Simulation summary

Ge3 Ni1 Pd3 Pt2 (Pm), Ir on the Pt site (4-fold site), 1 in 8 by optB88-vdW -> N(E) within ~0.4 eV of E<sub>F</sub> 0.309 states/eV per atom
Ag8As (I4/mmm) by r2SCAN -> N(E) within ~0.4 eV of E<sub>F</sub> 0.282 states/eV per atom